Simulation summary

Calculations on H interstitial near the o-HfO2(100)/a-SiO2 interface (1.8 Å inside a-SiO2 from interface 1, coordinated by 1 O (q = +1) or 1 Si (q = -1)) with HSE06 (remark: one site in one model; shallow levels aren't counted) yield a stable charge with the Fermi level at the VBM of orthorhombic HfO2 of 1 e and a stable charge with the Fermi level at the CBM of orthorhombic HfO2 of -1 e.